{"formula": "ClGdHI", "sg": "P6_3mc, hexagonal", "xc": "r2SCAN+rVV10", "shortest Gd–H bond length [Å]": 2.26, "shortest Gd–Cl bond length [Å]": 2.82, "shortest H–I bond length [Å]": 3.10}
{"formula": "Au2ScSn", "sg": "Fm-3m, cubic", "xc": "r2SCAN", "shortest Au–Sn bond length [Å]": 2.94, "shortest Sc–Au bond length [Å]": 2.94}
{"formula": "AlMgSc", "sg": "P6_3/mmc, hexagonal", "xc": "r2SCAN", "shortest Mg–Al bond length [Å]": 2.72, "shortest Sc–Mg bond length [Å]": 3.16}
{"formula": "CaIrO6Sr2", "sg": "I4/m, tetragonal", "xc": "r2SCAN", "shortest Ir–O bond length [Å]": 1.92, "shortest Ca–O bond length [Å]": 2.23, "shortest Sr–O bond length [Å]": 2.59}
{"formula": "CuGaMg2", "sg": "P2_1/m, monoclinic", "xc": "r2SCAN", "shortest Cu–Ga bond length [Å]": 2.49, "shortest Mg–Cu bond length [Å]": 2.70}
{"formula": "FeLa4", "sg": "Fdd2, orthorhombic", "xc": "r2SCAN", "shortest La–Fe bond length [Å]": 2.30}
{"formula": "As3Ca3Ni2", "sg": "Cmcm, orthorhombic", "xc": "r2SCAN", "shortest Ni–As bond length [Å]": 2.35, "shortest Ca–As bond length [Å]": 2.91, "shortest Ca–Ni bond length [Å]": 3.01}
{"formula": "Mg2Rh3Ga", "sg": "P4/mmm", "xc": "r2SCAN", "shortest Rh–Ga bond length [Å]": 2.58, "shortest Mg–Rh bond length [Å]": 2.66}